defect complex of Al_In and H near the interface of amorphous HfO2 on amorphous In2O3, 3.0 Å into the amorphous In2O3 from interface 1 | r²SCAN (remark: one site in one model; a metastable level in HSE06; the glass itself may hold the carrier; the same calculation in HSE06 missed its lab check) | thermodynamic charge-state transition energy (+3/+2) measured from the valence band top of amorphous In2O3 1.06 eV | thermodynamic charge-state transition energy (+2/+1) measured from the valence band top of amorphous In2O3 0.15 eV